DFT results

According to DFT-PBEsol, CsAgPdSe2 (Imm2) (remark: without LO-TO splitting) has a highest zone-center phonon frequency of 239 cm-1. At the DFT (LDA) level, Mg2LaTaO6 (R3) (remark: doubtful: it includes the strain energy of another functional's geometry) shows a formation energy of -3.3 eV/atom. At the DFT-r2SCAN level, Ta3NbRu2 (P-1) shows a density of 14.05 g/cm³, a mean distance to the nearest neighbour of 2.731 Å, a lattice constant a of 5.361 Å, a lattice constant b of 6.293 Å and a lattice constant c of 6.480 Å. At the DFT-HSE06 level, Na3TaSe4 (I-42m) (on the lattice of Na3TaS4) shows a mean electron effective mass of 0.92 m_e. According to r2SCAN+rVV10, SnReS4 (P2/m) has a density of states within about 0.2 eV of the Fermi level of 0.621 states/eV per atom. According to optB88-vdW, Y6ScInN8 (C2/m) has a mean electron effective mass of 0.27 m_e. According to rVV10, C18H10Te4 (P-1) has a lowest optical phonon at the zone centre (negative if imaginary) of 27.17 cm⁻¹. At the PBEsol+DMFT level, ordered MnP0.25As0.75 (Pm) shows a largest lasting moment of a d shell in the paramagnet of 1.462 μB, a largest instantaneous moment of a d shell of 2.331 μB and a mass enhancement of the quasiparticles of 2.984. At the DFT-HSE06 level, Sc4Ir2Tl (R-3m) (remark: doubtful: it includes the strain energy of another functional's geometry) shows a formation energy of -0.8 eV/atom. According to DFT (LDA), Co3Pt2Pd5 (P4/mmm) has a net magnetic moment of 0.8 μB/atom. At the DFT-r2SCAN level, Cu3Ag2Sn (Amm2) (uniaxial strain ∥ [100]: +2.4%) shows a density of states within about 0.2 eV of the Fermi level of 0.282 states/eV per atom, an energy relative to the unstrained cell of 1.604 meV/atom and a uniaxial stress, positive in tension of 1.132 GPa. According to SevenNet-0 (machine-learned potential), Sc4AsSe3 (I4/mmm) has a volume of 21 Å³/atom. At the DFT-r2SCAN level, CuCd2GaS4 (Pmn2_1) shows a hole mass (harmonic mean over directions) of 0.583 m_e and a median energy of the optical transitions of 5.831 eV. According to DFT-r2SCAN, FeZrF6 (P4/mmm) (P4/mmm chemical order, 67% hetero-pairs) has a computed band gap of 0.8 eV. According to DFT-r2SCAN, Zn2V2O7 (C2/c) has a net magnetic moment of 0.0 μB/atom. At the DD-r2SCANH level, MnTiF6 (Fm-3m) ((111) in-plane biaxial strain of -0.5%) shows a net magnetic moment of 0.6 μB/atom. At the MACE-MPA-0+D3(BJ) (machine-learned potential) level, kawazulite (Bi2Te2Se) shows a volume of 32 Å³/atom. According to DFT-PBEsol, Sc3Au2Al2Zn2 (Cm) has a formation energy of -0.6 eV/atom. At the PET-OMat-S (machine-learned potential) level, NaRhS2 (R-3m) shows an elastic constant C44 of 24.91 GPa, a Poisson's ratio (Hill average) of 0.282, a longitudinal speed of sound in a polycrystal of 5.031 km/s, a transverse speed of sound in a polycrystal of 2.771 km/s and an elastic Debye temperature of 350.8 K. According to HSE03, PtAl3 (P6_3/mmc) (remark: doubtful) has a density of states within about 0.2 eV of the Fermi level of 0.327 states/eV per atom. According to DFT-r2SCAN, MgCdZn4Se6 (Cm) (on the lattice of MgCdZn4S6) has a computed smallest direct gap of 2.528 eV. According to PET-OMAD-S (machine-learned potential), Zr2AuAg (Pmma) has a formation energy of -0.4 eV/atom. According to DFT-PBEsol, LiRuO3 (P2_1/c) has a density of 3.557 g/cm³, a mean distance to the nearest neighbour of 1.815 Å, a lattice constant a of 5.693 Å, a lattice constant b of 5.428 Å, a lattice constant c of 10.66 Å and a β of the conventional cell of 117.8 °. According to GW (G0W0@r2SCAN), SrBi2O6 (P-31m) (uniaxial strain ∥ [11-20]: +1%) has a computed band gap of 2.9 eV. When unstrained SrBi2O6 (P-31m) is measured, the optical gap is 2.0 eV (diffuse reflectance).